Calculations on K2NaMnO4 (Fddd) with r2SCAN+U (remark: without LO-TO splitting) yield a highest phonon wavenumber at q = 0 (without LO–TO splitting) of 837 cm⁻¹.

With r2SCAN + spin-orbit coupling, we obtain for conduction-band electrons in Zn3GaRhO6 (R3m) (remark: The undoped crystal's own electrons and holes change the coefficient by 10 μV/K or more up to 10¹⁸ per cm³ at 900 K, and the second set's often at heavier doping and lower temperature too. Those values hang on the gap, and on giving electrons and holes the same relaxation time. r2SCAN usually makes a gap too narrow. HSE06 gives these bands a gap of 2.30 eV) a maximum S²σ/τ at 300 K of 2.4 ×10¹⁰ W/(m K² s), a maximum S²σ/τ at 600 K of 6.2 ×10¹⁰ W/(m K² s) and a maximum S²σ/τ at 900 K of 10 ×10¹⁰ W/(m K² s).

With HSE06 + spin-orbit coupling, we obtain for ordered Sr0.5Ca1.5Ge (Pmc21) a Seebeck coefficient S of the undoped material at 600 K of -249 μV K⁻¹ and a Seebeck coefficient S of the undoped material at 900 K of -226 μV K⁻¹.

Calculations on WO3 (tungsten trioxide) (P212121) (evaluated at temperature T = 300 K) with r²SCAN yield a median mean free path of heat-carrying phonons of 17 nm, a κ-weighted median phonon speed of 2.8 km/s and a median lifetime of the phonons responsible for heat conduction of 5.0 ps.

Calculations on LaCo13 (Fm-3c) with GGA-PBEsol yield a λep (minority spin) of 1.16 and a transport e-ph coupling strength of minority-spin electrons of 1.15.

With r2SCAN + spin-orbit coupling, we obtain for valence-band holes in YHSe (P-6m2) a thermoelectric power at 300 K and a carrier density of 1e+18 cm⁻³ of 347 μV K⁻¹, a thermoelectric power at 300 K and a carrier density of 1e+19 cm⁻³ of 164 μV K⁻¹ and a thermoelectric power at 300 K and a carrier density of 1e+20 cm⁻³ of 48 μV K⁻¹.

With r2SCAN+rVV10, we obtain for Ba(O2)F3 (P-1) (remark: without LO-TO splitting) a highest phonon wavenumber at q = 0 (without LO–TO splitting) of 1660 cm⁻¹.

With r2SCAN+U, we obtain for CaV(BO3)2 (P-1) (evaluated at temperature T = 300 K) a grain-interior phonon thermal conductivity parallel to a at 100 nm grain size of 7.8 W m⁻¹ K⁻¹, a lattice thermal conductivity along the b axis within a single 100 nm grain of 7.9 W m⁻¹ K⁻¹ and a grain-interior phonon thermal conductivity parallel to c at 100 nm grain size of 4.7 W m⁻¹ K⁻¹.

With HSE06 + spin-orbit coupling, we obtain for valence-band holes in Ba3V4O13 (C2/c) (remark: The holes are so heavy that they may hop rather than move in bands, which the calculation assumes) a maximum S²σ/τ at 300 K of 9.5 ×10¹⁰ W/(m K² s), a maximum S²σ/τ at 600 K of 8.1 ×10¹⁰ W/(m K² s) and a maximum S²σ/τ at 900 K of 7.2 ×10¹⁰ W/(m K² s).

With r²SCAN, we obtain for W3MoSe8 (P-6m2) a constant-volume temperature coefficient of the bandgap at 300 K of -0.20 meV/K, an electron-phonon zero-point renormalization of the band gap (fixed lattice) of -30 meV and a vibrational correction to the static bandgap at 300 K without lattice expansion of -71 meV.

Calculations on Mg2SiO4 (magnesium orthosilicate) (P-3m1) with r²SCAN yield a root-mean-square displacement of Mg along one axis at 0 K of 0.051 angstrom, a root-mean-square displacement of Si along one axis at 0 K of 0.040 angstrom and a root-mean-square displacement of O along one axis at 0 K of 0.052 angstrom.

With r²SCAN, we obtain for Pr2Te4O11 (C2/c) (evaluated at temperature T = 600 K) a grain-interior phonon thermal conductivity parallel to a at 100 nm grain size of 1.4 W m⁻¹ K⁻¹, a lattice thermal conductivity along the b axis within a single 100 nm grain of 1.1 W m⁻¹ K⁻¹ and a grain-interior phonon thermal conductivity parallel to c at 100 nm grain size of 1.1 W m⁻¹ K⁻¹.

With HSE06 + spin-orbit coupling, we obtain for GeP7 (P21/c) an undoped electrical conductivity over relaxation time along the best-conducting direction at 600 K of 0.00019 ×10¹⁸ per Ω m s, an undoped electrical conductivity over relaxation time along the best-conducting direction at 900 K of 0.013 ×10¹⁸ per Ω m s, an undoped electrical conductivity normalised by relaxation time τ (second principal axis, 600 K) of 0.00016 ×10¹⁸ per Ω m s, an undoped electrical conductivity normalised by relaxation time τ (second principal axis, 900 K) of 0.010 ×10¹⁸ per Ω m s, a smallest eigenvalue of the σ/τ tensor at zero doping and 600 K of 7.9e-05 ×10¹⁸ per Ω m s and a smallest eigenvalue of the σ/τ tensor at zero doping and 900 K of 0.0050 ×10¹⁸ per Ω m s.

With r²SCAN, we obtain for V3CP (Cmcm) a λ of 0.67, a proportion of the total e-ph coupling strength λ carried by the three lowest-lying branches of 19 %, a Tc of 7.0 K, a superconducting Tc from anisotropic theory of 8.3 K, a McMillan superconducting critical temperature of 7.7 K and an Allen-Dynes superconducting critical temperature of 7.9 K.

Calculations on Ba2CaMgAl2F14 (C2/c) with r²SCAN (remark: without LO-TO splitting) yield a highest phonon wavenumber at q = 0 (without LO–TO splitting) of 672 cm⁻¹.

With r2SCAN + spin-orbit coupling, we obtain for valence-band holes in Ag2CdSiSe2S2 (Fmm2) (remark: The undoped crystal's own electrons and holes change the coefficient by 10 μV/K or more up to 10¹⁸ per cm³ at 900 K, and the second set's often at heavier doping and lower temperature too. Those values hang on the gap, and on giving electrons and holes the same relaxation time. r2SCAN usually makes a gap too narrow. HSE06 gives these bands a gap of 1.54 eV) a thermoelectric power at 600 K and a carrier density of 1e+18 cm⁻³ of 649 μV K⁻¹, a thermoelectric power at 600 K and a carrier density of 1e+19 cm⁻³ of 452 μV K⁻¹, a thermoelectric power at 600 K and a carrier density of 1e+20 cm⁻³ of 259 μV K⁻¹ and a thermoelectric power at 600 K and a carrier density of 1e+21 cm⁻³ of 100 μV K⁻¹.

Calculations on PbLa3VO8 (Cmcm) (at 600 K) with r²SCAN yield a frequency ω at which the normalized cumulative κL reaches 50% of 47 cm⁻¹ and a frequency ω at which the normalized cumulative κL reaches 90% of 389 cm⁻¹.

Calculations on conduction-band electrons in Bi3NbO7 (C2221) with HSE06 + spin-orbit coupling yield a maximum power factor divided by relaxation time at 300 K with a Seebeck coefficient magnitude of at least 100 μV/K of 7.4 ×10¹⁰ W/(m K² s).

With r²SCAN, we obtain for Ca2VIr3 (P63/mmc) a median phonon energy weighted by contribution to the resistivity at 77 K of 13 meV.

With r²SCAN, we obtain for La3AgO6 (P2/m) (remark: without LO-TO splitting) a highest phonon wavenumber at q = 0 (without LO–TO splitting) of 602 cm⁻¹.

Calculations on ThIrSi3 (I4mm) with r²SCAN yield a phonon cutoff energy of 55 meV.

Calculations on Pt5TlSi (P4/mmm) with r²SCAN yield a percentage change in lattice constant a for a volume change of 1% of 0.29 and a percent expansion of the c axis for 1% volume expansion of 0.42.

Calculations on ZrFe4Al8 (I4/mmm) with r²SCAN yield a Zr phonon band center of 145 cm⁻¹, a Fe phonon band center of 230 cm⁻¹ and an Al phonon band center of 288 cm⁻¹.

Calculations on beta-lead dioxide (P42/mnm) with r2SCAN + spin-orbit coupling (remark: The undoped crystal's own electrons and holes change the coefficient by 10 μV/K or more up to 10²⁰ per cm³ at 300 K, up to 10²¹ at 600 K and up to 10²¹ at 900 K, and the second set's often at heavier doping and lower temperature too. Those values, of which some even have their sign reversed, hang on the overlap, and on giving electrons and holes the same relaxation time. r2SCAN can close a real gap) yield a Seebeck coefficient S (undoped, DOS scattering, 300 K) of -166 μV K⁻¹, a Seebeck coefficient S (undoped, DOS scattering, 600 K) of -97 μV K⁻¹ and a Seebeck coefficient S (undoped, DOS scattering, 900 K) of -66 μV K⁻¹.